{"compound": "silicon carbide", "space_group": "P63mc", "system": "F on C's site at the Si core of the basal 30° Shockley partial, 4H polytype, Burgers vector 1/3⟨1-100⟩, line along ⟨11-20⟩, glide plane (0001), core structure: glide set, with its core atoms paired along the line, one defect per 12.3 Å of line", "method": "r2SCAN", "remark": "this method missed its lab check in Si", "defect–dislocation binding energy for q = +1, positive for attraction [eV]": 1.82, "defect–dislocation binding energy for q = 0, positive for attraction [eV]": 2.07, "defect–dislocation binding energy for q = -1, positive for attraction [eV]": 2.90}
{"compound": "octafluorocyclobutane adsorbed on hydroxylated monoclinic ZrO2(-111), with 4.5 bridging OH per nm²", "system": "molecularly adsorbed at 0.75 per nm²", "method": "r2SCAN+rVV10", "shortest bond length between an F atom of the adsorbate and an Zr atom of the surface [Å]": 2.64, "largest Δr(C–F) upon adsorption [Å]": 0.021}
{"compound": "monoclinic HfO2", "space_group": "P21/c", "system": "Si on Hf's site next to Si on Hf's site, charge -2, C1 symmetry", "method": "HSE06 at r2SCAN's lattice", "mean Si–O distance over 4 neighbors of the defect Si with the shorter nearest-O distance [Å]": 1.670, "average Si–O bond length (3 bonds) for the defect Si atom farther from its nearest O [Å]": 1.778}
{"compound": "amorphous InGaZnO4 (a-InGaZnO4)", "system": "In atom (neighbours O at 2.09, 2.09, 2.21 and 2.27 Å; nearest metal In at 3.10 Å; 1.9 Å from the defect) with the most spin in its sphere at an O vacancy (charge +1; the missing O was bonded to 2 In and 1 Zn; nearest metals In at 1.9 Å, In at 2.2 Å, Zn at 2.5 Å, Ga at 3.4 Å and Ga at 3.6 Å)", "method": "LAK on r2SCAN geometries", "remark": "not checked against measurements; a learned potential made the glass; the isotropic part lacks core polarization; this form is never the stable one in HSE06", "A_iso(¹¹⁵In) [MHz]": 3534, "A_min(¹¹⁵In) (hyperfine principal value of smallest magnitude) [MHz]": 3452, "principal value of A(¹¹⁵In) with the second-largest magnitude [MHz]": 3462, "largest-magnitude eigenvalue of the In-115 hyperfine matrix [MHz]": 3688}
{"compound": "gas-phase dissociative ionization e⁻ + GeH2(vinyl) → GeH(vinyl)⁺ (rearranged) + H + 2 e⁻", "method": "B2GP-PLYP-D3(BJ)//ωB97X-D3(BJ)", "remark": "not checked against measurements", "0 K thermochemical limit for the reaction [eV]": 9.55}
{"compound": "Be-substituted wurtzite ZnO (25% cation-site substitution)", "system": "(0001) thin film under -2% biaxial strain, one quasirandom Zn36Be12O48 supercell", "method": "r2SCAN+rVV10", "remark": "this method missed its lab check", "basal-plane high-frequency permittivity ε_∞,11, 3 ∥ c": 3.85, "ion-clamped dielectric constant parallel to c": 4.00}
{"compound": "alpha-Al2O3", "space_group": "R-3c", "system": "In on Al's site, charge -2, In relaxed off the site, no free-carrier scattering, 1e20 defects/cm³, averaged over directions", "method": "r2SCAN + T-matrix and Boltzmann transport", "remark": "this method missed its lab check on dopants that give free carriers; the defect's scattering is probably a little low; may not be converged in the phonon mesh", "lattice thermal conductivity κ_L at 200 K [W/mK]": 38.7, "lattice thermal conductivity κ_L at 400 K [W/mK]": 19.3, "lattice thermal conductivity κ_L at 600 K [W/mK]": 13.7}
{"compound": "an isolated pair of neutral Ir and Au atoms", "system": "lowest electronic state found, the interaction energy over the bare nuclei's repulsion", "method": "scalar-relativistic r2SCAN", "remark": "not checked against measurements", "Coulomb screening factor for atoms 1 Å apart": 0.00379, "Coulomb screening factor for atoms 1.1 Å apart": 0.00259}
{"compound": "the reactant complex of the gas-phase addition WOCl4 + H2O → W(OH)2Cl4", "system": "singlet", "method": "ωB97M-V//ωB97X-D3(BJ)", "remark": "not checked against measurements", "ΔH_298 with respect to the isolated reactants [kJ/mol]": -63.9}
{"compound": "CH3CH(C)NCHCNC on the (111) surface of nickel", "method": "rev-vdW-DF2", "net QTAIM charge on the adsorbate [e]": -1.24, "ΔΦ_ads at an area of 0.85 nm² per adsorbate [eV]": -0.79, "top harmonic vibrational frequency of the adsorbed species [cm^-1]": 3024}
{"compound": "cleavage of the In–N bond by aqueous HF2⁻ in the In(OH)2(H2O)-NHIn(OH)2(H2O) cluster model of InN", "system": "with 3 extra explicit water molecules and 1 M etchant, route where the new group first attaches to the metal", "method": "ωB97M-V/SMD//B3LYP-D4", "remark": "this method missed its lab check; the metal has fewer neighbors than in many solids, so may react far more easily than its film; the metal may hold too few waters; ωB97M-V's barriers on metals are below measured ones; forms with a further bridge, which can be much lower, were left out", "Gibbs free energy barrier at 25 °C (largest rise from the reactants or any preceding minimum) [kJ/mol]": 74.4, "log10 k (Eyring, per bond, k in s⁻¹, 25 °C, 1 M etchant)": -0.2}
{"compound": "SiH2I* → SiHI* + H* on Si-terminated TiSi(210) (b < c < a)", "method": "rev-vdW-DF2", "remark": "this method missed its lab check", "activation barrier relative to the adsorbed reactant [eV]": 0.41}
{"compound": "C", "space_group": "Fd-3m", "system": "Si on C's site next to interstitial C, charge -2, Cs symmetry", "method": "PBEsol at r2SCAN's lattice", "shortest C–C bond length at the defect [Å]": 1.328}
{"compound": "the Σ3 (112)[1-10] symmetric tilt grain boundary in CsCl-type IrAl", "method": "PBEsol", "remark": "not checked against measurements", "work of separation into two free surfaces [J m⁻²]": 4.35}
{"compound": "aqueous C4H5NO4²⁻", "system": "singlet; ligand, in any protonation state: L-aspartate", "method": "ωB97M-V/SMD//B3LYP-D4 with no outer waters", "partial charge on the most negative donor atom from intrinsic atomic orbital analysis [e]": -0.79, "IAO charge on the most positive H [e]": 0.290}
{"compound": "gas-phase reaction SiF2 → SiF + F", "method": "a collision-limit estimate on CCSD(T)//PBE0-D3(BJ)", "remark": "not checked against measurements", "log10 of an upper bound on the high-pressure rate constant in s⁻¹ at 200 °C": -54.0, "log10 of an upper bound on the high-pressure rate constant in s⁻¹ at 300 °C": -41.7, "log10 of an upper bound on the high-pressure rate constant in s⁻¹ at 400 °C": -33.0}